First-principles data

Task: estimate the LAK on r2SCAN geometries result for an O atom (bonded to 2 In and 2 Zn at 1.95 to 2.21 Å) in a-InGaZnO$_4$ (non-defective cell, melt-quench realization 3) (remark: such values missed their lab check; a learned potential made the glass).
Answer: oxygen-17 quadrupolar coupling C_Q -3.22 MHz

Task: estimate the scalar-relativistic Hartree-Fock result for an isolated Zr⁰–Hg⁰ atom pair (lowest state found, impact parameter b = 0, vs. E$_{cm}$) (remark: not checked against measurements).
Answer: closest-approach distance at 1 eV 2.510 angstrom, closest-approach distance at 3 eV 2.221 angstrom, closest-approach distance at 10 eV 1.875 angstrom, closest-approach distance at 30 eV 1.553 angstrom, closest-approach distance at 100 eV 1.233 angstrom and closest-approach distance at 300 eV 0.978 angstrom

Task: estimate the RPBE//rev-vdW-DF2 result for loss of one Cl atom from adsorbed SiCl$_3$ to the surface, forming SiCl$_2$* and Cl*, on Si-terminated CoSi$_2$(111).
Answer: forward barrier E$_a$,fwd, referenced to the adsorbed reactant 0.38 eV

Task: estimate the LAK + Boltzmann transport result for fcc aluminum (100) surface beneath a thin melt-quenched layer of SiO$_2$ (areal atomic density of layer 40 nm⁻², 2 samples averaged, 128 Å² periodic surface cell) (remark: the same calculation in r2SCAN missed its lab check; a learned potential made the layer).
Answer: diffuse scattering fraction 1 - p (0 for specular scattering) 0.763 and surface-scattering contribution to the resistivity–thickness product per surface, thick-film limit 8.84 μΩ cm nm

Q: What does HSE06 on r2SCAN+rVV10 geometries give for a slab model of the orthorhombic Pca21 Hf$_{0.5}$Zr$_{0.5}$O$_2$ (010) surface (free-standing, 6 cation layers) (polar axis along c, alternating Hf and Zr planes, 4 H$_2$O adsorbed per 27 Å² surface cell on each side) (remark: not checked against measurements)?
A: The energy with respect to the bulk monoclinic (P21/c) phase and isolated H$_2$O at 0 K is -106.1 meV per cation and the energy of the parent bulk crystal relative to the bulk monoclinic (P21/c) phase is 66.5 meV per cation.

Q: What does rev-vdW-DF2 give for cyclo-C(CHCH)CHCHCHCH_ads at the Ru(0001) surface?
A: The nearest-neighbour C_ads–Ru_surf distance is 2.06 angstrom and the longest carbon-carbon bond length in the adsorbate is 1.48 angstrom.

Task: estimate the scalar-relativistic r2SCAN result for an isolated Be⁰–Si⁰ atom pair (unrestricted formalism, lowest electronic state obtained).
Answer: ⟨S²⟩ value at R = 0.25 Å 0.00, ⟨S²⟩ value at R = 0.3 Å 2.01, ⟨S²⟩ value at R = 0.35 Å 2.01, ⟨S²⟩ value at R = 0.4 Å 2.01, ⟨S²⟩ value at R = 0.45 Å 2.01 and ⟨S²⟩ value at R = 0.5 Å 2.01

Q: What does HSE06 hybrid DFT give for a Sb dopant on a Ta site (Sb$_{Ta}$) in ferroelectric lithium tantalate in No. 161 (remark: the carriers may be the host's own; a charge may not be stable; a further charge may be stable)?
A: The upper limit of the stable charge-state range is 2 e.

Task: estimate the HSE06-D3(BJ)//r2SCAN+rVV10 result for the reaction O-H* + HfCp2Cl2 → O-Hf(C5H5)Cl2* + CpH (HfCp2Cl2 = dichlorobis(cyclopentadienyl)hafnium) on hydroxylated monoclinic ZrO2(-111), with 4.5 bridging OH per nm² (1.33 nm² cell) (remark: r2SCAN+rVV10 missed its lab check on barriers; a higher saddle may lie on the way; a lower path may exist; other bonds change too).
Answer: TS energy relative to separated reactants -0.84 eV and largest on-path barrier, referenced to a local minimum along the path 1.39 eV

Task: estimate the rev-vdW-DF2 result for a 5-layer stack of WS2 in AbA BcB CbC BaB AcA stacking (sites labeled bottom to top, uppercase for anions and lowercase for cations) (remark: not checked against measurements).
Answer: vdW gap d$_{vdW}$ between layers 1 and 2 from the bottom (atomic plane to atomic plane) 3.051 angstrom, vdW gap d$_{vdW}$ between layers 2 and 3 from the bottom (atomic plane to atomic plane) 3.055 angstrom, vdW gap d$_{vdW}$ between layers 3 and 4 from the bottom (atomic plane to atomic plane) 3.050 angstrom and vdW gap d$_{vdW}$ between layers 4 and 5 from the bottom (atomic plane to atomic plane) 3.051 angstrom

Task: estimate the LAK on r2SCAN geometries result for an In atom (bonded to 5 O; 3.64 Å from the defect) at interstitial H (charge +1; as a hydroxyl; nearest metals Zn at 2.5 Å, Ga at 2.5 Å, In at 2.6 Å, Ga at 2.7 Å and In at 2.8 Å) in amorphous indium gallium zinc oxide with an atomic ratio of In:Ga:Zn = 2:1:1 (remark: such values missed their lab check, which had only other elements; a learned potential made the glass).
Answer: indium-115 quadrupolar coupling C_Q -185 MHz

Q: What does rev-vdW-DF2//r2SCAN+rVV10 give for MeOH adsorbed on bare β-Ga2O3(010) (molecular adsorption, coverage 0.73 nm⁻²) (remark: the surface is metastable, as it has a lower form)?
A: The binding energy to the surface (negative if bound) is -1.70 eV.

Q: What does harmonic transition-state theory on RPBE//rev-vdW-DF2 give for the decomposition of surface-bound AlF$_3$ to surface-bound AlF$_2$ and fluorine adatom on Rh(111)?
A: The log10 of the forward rate constant in s⁻¹ at 200 °C is 0.9, the log10 of the forward rate constant in s⁻¹ at 300 °C is 3.1, the log10 of the forward rate constant in s⁻¹ at 400 °C is 4.6, the log10 of the reverse rate constant in s⁻¹ at 300 °C, per site at unit coverages is 11.9 and the log10 of the reactive uptake coefficient per gas-surface collision at T = 300 °C is -8.5.

Q: What does r2SCAN meta-GGA give for diamond cubic silicon?
A: The phonon f$_{max}$ is 15.5 THz, the orientation-averaged slow shear wave velocity is 5.03 km/s, the fast S-wave velocity V$_{S1}$ averaged over propagation directions is 5.58 km/s and the direction-averaged v$_{LA}$ is 9.05 km/s.

Task: estimate the ωB97M-V//ωB97X-D3(BJ) result for the association complex formed by AlCl3 and SiH2I2 in the gas phase before they exchange ligands to yield AlCl2I and SiH2ClI (singlet) (remark: not checked against measurements).
Answer: enthalpy relative to the separated reactants at 298 K -44.5 kJ/mol

Task: estimate the HSE06 hybrid DFT result for interstitial carbon close to the interface of SiO$_2$ with the (1$\bar{1}$00) face of 4H-SiC (0.1 Å into the amorphous SiO2 from interface 1, bonded to 1 C + 1 O + 1 Si at charge +2, bonded to 1 C + 3 Si at charge -2) (remark: one site in one model; one charge is only metastable; this method missed its lab check).
Answer: ε(-1/-2) − E$_{VBM}$, 4H-SiC 3.43 eV, -1/-2 transition level below the CBM of 4H-SiC -0.30 eV, (-1/-2) charge transition level above the VBM of amorphous SiO$_2$ 5.58 eV and E$_{CBM}$(a-SiO$_2$) − ε(-1/-2) 1.89 eV

Q: What does DD-RSH-CAM give for a Ba dopant on a Ga site (Ba$_{Ga}$) in alpha-gallium nitride (remark: this method missed its lab check)?
A: The upper limit of the stable charge-state range is 1 e and the minimum stable charge state is -1 e.

Task: estimate the r2SCAN meta-GGA result for interstitial F in the Σ5 (310)[001] symmetric tilt GB of the L1_2 phase Al$_3$Sc (solute concentration at the boundary of 1 atom/1.06 nm²) (remark: not checked against measurements).
Answer: Rice-Wang strengthening energy per solute atom (positive = strengthening, negative = embrittling), solute in its most stable site on either fracture surface -1.42 eV, segregation-induced change in ideal work of fracture per unit area, solute at its most stable site on either fracture surface -0.22 J/m^2 and segregation energy at the free surface for the solute in its preferred site on either fracture surface, zero at an interstitial site in bulk Al$_3$Sc (negative = segregates) -2.89 eV

Task: estimate the ωB97X-D3(BJ) result for gaseous GaMe2(OH2)⁺ (singlet, cation of: aquadimethylgallium).
Answer: Ga partial atomic charge (Hirshfeld) 0.70 e, net charge on each methyl ligand from Hirshfeld population analysis -0.01 e and Hirshfeld charge on the aqua ligand 0.33 e

Q: What does DFT-LDA give for Ce-doped polar orthorhombic (Pca2_1) ZrO$_2$ with Ce on 12.5% of cation sites, the dopants filling adjacent cation planes normal to the polar phase's c axis in turn (fully relaxed Zr$_{28}$Ce$_4$O$_{64}$ supercell) (remark: not checked against measurements)?
A: The Hill average of the bulk modulus, K$_H$ is 226 GPa and the G$_H$ is 99 GPa.

Task: estimate the ωB97M-V/SMD//B3LYP-D4 with no outer waters result for [Co(NH$_3$)$_5$(H$_2$O)]²⁺ in aqueous solution (spin-3/2 octahedral complex).
Answer: Wiberg bond index (WBI) for Co–N(ammonia) 0.19 and Wiberg bond order between Co and coordinated water 0.11

Task: estimate the rev-vdW-DF2 result for adsorbed CH$_3$NCH$_2$ on Al-terminated RuAl(100).
Answer: nearest-neighbour C_ads–Al_surf distance 2.10 angstrom, nearest-neighbour N_ads–Al_surf distance 1.98 angstrom, largest C-H bond length inside the adsorbate 1.11 angstrom and largest C-N bond length inside the adsorbate 1.51 angstrom

Q: What does PBEsol on HSE06 geometries give for a Fe dopant on a Ti site (Fe$_{Ti}$) in anatase titanium dioxide (charge 0, spin 2, about D2d symmetry, nucleus: O with 3 Ti at 1.88 to 2.01 Å, 4.27 Å from the atom with the most spin, mean of 4 alike)?
A: The ¹⁷O A$_{iso}$ is -0.02 MHz, the ¹⁷O axial hyperfine parameter b with A∥ = a + 2b is -0.27 MHz, the C$_Q$(¹⁷O) is -0.89 MHz and the net unpaired spin inside the atomic Voronoi polyhedron is 0.005 electrons.

Q: What does optB88-vdW//rev-vdW-DF2 give for the elementary step *SiN → *N + *Si on the Al/Ir-terminated (110) surface of IrAl (remark: the same calculation in rev-vdW-DF2 missed its lab check)?
A: The forward barrier E$_a$,fwd, referenced to the adsorbed reactant is 0.71 eV.

Q: What does optB88-vdW//rev-vdW-DF2 give for the reaction MoCl5* + SiH3* → MoCl4* + SiH3Cl* on Mo(110) (remark: this method puts whole depositions too far uphill)?
A: The ΔE of reaction with adsorbates at infinite separation is -0.41 eV.

Task: estimate the scalar-relativistic PBE0 result for an isolated Ca⁰–Lu⁰ atom pair (lowest-energy state found, with respect to the isolated atoms) (remark: not checked against measurements).
Answer: interaction potential at an internuclear distance of 0.7 Å 589.3 eV, interaction potential at an internuclear distance of 0.8 Å 354.8 eV, interaction potential at an internuclear distance of 0.9 Å 219.0 eV, interaction potential at an internuclear distance of 1 Å 139.8 eV, interaction potential at an internuclear distance of 1.1 Å 91.49 eV and interaction potential at an internuclear distance of 1.2 Å 61.36 eV

Task: estimate the transition-state theory on optB88-vdW//r2SCAN+rVV10 result for the reaction [C5H9O2]* + MoO2Cl2 → Cl* + [C5H9O2]MoO2Cl* at a full inhibitor layer of pivalic acid (bound by tBuCOOH → C5H9O2* + ½ H2; 3.9 per nm²), less one molecule per cell, on bare TiN(100) slab (1.78 nm² slab cell, gas phase at 10 Pa) (remark: not checked against measurements; a higher saddle may lie on the way; an unconfirmed saddle; other bonds change too; the adsorbed precursor is ionized, so this holds only at about one per cell; with estimated vibrations).
Answer: common logarithm of the forward reaction rate coefficient (per second, from the adsorbed state) at 400 °C -5.7

Q: What does rev-vdW-DF2 give for the reaction CoO(iPr-amd)* → Co(iPr-amd)* + O* on Co(0001) (iPr-amd: N,N'-diisopropylacetamidinate) (remark: this method puts whole depositions too far uphill)?
A: The ΔE of reaction with adsorbates at infinite separation is 0.26 eV.

Task: estimate the LAK + Boltzmann transport with a constant mean free path result for ε-hafnium dihydride in No. 139 (r2SCAN-relaxed structure) (remark: the same calculation in r2SCAN missed its lab check).
Answer: Hall carrier concentration n$_H$ at 295 K (from the magnitude of the mean R$_H$) 1.57 ×10²² cm⁻³ and Hall mobility per nanometre of carrier mean free path (T = 295 K) 2.16 cm² V⁻¹ s⁻¹

Q: What does ωB97X-D3(BJ) give for gaseous MnBr(CO)⁺ (sextet, cation of: bromo(carbonyl)manganese)?
A: The Mn partial atomic charge (Hirshfeld) is 0.75 e, the Br partial atomic charge (Hirshfeld) is -0.07 e, the carbonyl ligand Hirshfeld charge q(CO) is 0.31 e, the Hirshfeld spin population ρ$_{spin}$(Mn) is 4.75, the Hirshfeld spin population ρ$_{spin}$(Br) is 0.19 and the carbonyl ligand Hirshfeld spin population is 0.07.

Q: What does HSE06 on r2SCAN geometries give for an H atom (neighbours Ga at 1.60 Å (which has 3 O), In at 1.92 Å (5 O); nearest O at 2.41 and 2.51 Å) at an O vacancy holding two H (charge +2; as one H on metal and a hydroxyl; the missing O was bonded to 2 In, 1 Ga and 1 Zn; nearest metals Ga at 1.8 Å, In at 2.2 Å, Zn at 2.5 Å, In at 2.5 Å and In at 3.6 Å) in amorphous indium gallium zinc oxide with an atomic ratio of In:Ga:Zn = 2:3:1 (remark: such values missed their lab check, which had only other elements; a learned potential made the glass)?
A: The ²H quadrupole coupling constant C_Q is 0.104 MHz and the electric field gradient asymmetry parameter is 0.07.

Q: What does PBE0-D3(BJ)//ωB97X-D3(BJ) give for gaseous SiMe3(NEt2) (name: (diethylamino)trimethylsilane) (remark: not checked against measurements)?
A: The first vertical ionization energy is 7.55 eV and the IE_ad is 7.19 eV.